{"formula": "SbI3", "case": "sheet, +1.6% biaxial strain in its plane", "xc": "r²SCAN", "remark": "without LO-TO splitting", "highest zone-center phonon [cm⁻¹]": 174}